DFT results

At the Boltzmann equation in r²SCAN+rVV10 level, Cd3Te2S [Cmc2_1] (temperature: 300) shows an average κ_lat (r2SCAN+vdW, 300 K) of 2.91 W/m-K, a lattice contribution to the thermal conductivity along the least conducting axis at 300 K, calculated by solving the BTE with the r²SCAN functional of 2.81 W/m-K, a κL anisotropy (max/min) at 300 K from the r²SCAN phonon BTE of 1.09, an average frequency-normalised phonon linewidth at 300 K (Boltzmann transport, r2SCAN) of 2.37 % and a fraction of the phonon thermal conductivity carried by interband tunneling at 300 K (r2SCAN BTE) of 3.17 %. At the Boltzmann equation in r²SCAN+rVV10 level, Cu2ZnSiTe2S2 [P1] (temperature: 300) shows an average κ_lat (r2SCAN+vdW, 300 K) of 6.3 W/m-K, a lattice contribution to the thermal conductivity along the least conducting axis at 300 K, calculated by solving the BTE with the r²SCAN functional of 5.87 W/m-K, a κL anisotropy (max/min) at 300 K from the r²SCAN phonon BTE of 1.13, an average frequency-normalised phonon linewidth at 300 K (Boltzmann transport, r2SCAN) of 2.09 % and a fraction of the phonon thermal conductivity carried by interband tunneling at 300 K (r2SCAN BTE) of 1.13 %. According to Boltzmann equation in r²SCAN+rVV10, magnesium cadmium selenide (MgCd3Se4) [P-43m] (temperature: 300) has an average κ_lat (r2SCAN+vdW, 300 K) of 4.8 W/m-K, a lattice contribution to the thermal conductivity along the least conducting axis at 300 K, calculated by solving the BTE with the r²SCAN functional of 4.76 W/m-K, a κL anisotropy (max/min) at 300 K from the r²SCAN phonon BTE of 1.00, an average frequency-normalised phonon linewidth at 300 K (Boltzmann transport, r2SCAN) of 1.90 % and a fraction of the phonon thermal conductivity carried by interband tunneling at 300 K (r2SCAN BTE) of 3.00 %. According to Boltzmann equation in r²SCAN+rVV10, magnesium gallium telluride (MgGa2Te4) [I-4] (temperature: 300) has an average κ_lat (r2SCAN+vdW, 300 K) of 4.14 W/m-K, a lattice contribution to the thermal conductivity along the least conducting axis at 300 K, calculated by solving the BTE with the r²SCAN functional of 3.68 W/m-K, a κL anisotropy (max/min) at 300 K from the r²SCAN phonon BTE of 1.37, an average frequency-normalised phonon linewidth at 300 K (Boltzmann transport, r2SCAN) of 0.90 % and a fraction of the phonon thermal conductivity carried by interband tunneling at 300 K (r2SCAN BTE) of 1.00 %.